Simulation summary

intermetallic Y₂ZrIr₃ (space group P6₃/mmc, #194) was studied in PET-OMat-S (machine-learned potential), where its mean atomic volume equals 19.6 Å³/atom.
Sc2PAs (space group R-3m) was studied in r2SCAN meta-GGA, where its mean atomic volume equals 19.6 Å³/atom.
ordered BaMg₀.₂₅Cd₀.₇₅ (space group Im3̄m, #229) was studied in r2SCAN meta-GGA, where its mean atomic volume equals 38.8 Å³/atom.
potassium thallium bromide (K₂TlBr₃) (space group Immm, #71) was studied in MACE-MPA-0 (machine-learned potential), where its mean atomic volume equals 38.1 Å³/atom.
Within r2SCAN meta-GGA, intermetallic Fe₃GaAl (space group R3̄m, #166) is found to have a mean atomic volume of 13.6 Å³/atom.
Within vdW-DF3-opt1, barium hafnium zirconium phosphide (Ba₃HfZr₂P₆) (space group C2/m, #12) is found to have a mean atomic volume of 24.1 Å³/atom.
ordered Hg₀.₄Zn₀.₆S₀.₂Te₀.₈ (space group Cm, #8) was studied in PET-MAD-S 1.6 (machine-learned potential), where its mean atomic volume equals 29.3 Å³/atom.
Within HSE06 hybrid DFT, SrCo2O3 (space group Cmmm) is found to have a mean atomic volume of 13.1 Å³/atom.
Within vdW-DF2, CaPb₂O₂Cl₂ (space group C2/m, #12) is found to have a mean atomic volume of 25.1 Å³/atom.
Within r2SCAN meta-GGA, ordered Cd₀.₅Hg₀.₅Se₀.₂₅Te₀.₇₅ (space group Cm, #8) is found to have a mean atomic volume of 33.9 Å³/atom.
Within DFT (PBEsol), Pb2Si5Ge3O18 (space group Pm) is found to have a mean atomic volume of 12.6 Å³/atom.
Within GFN1-xTB (tight binding), ordered Ge₀.₈Sn₀.₂ (space group C2/m, #12) is found to have a mean atomic volume of 25.7 Å³/atom.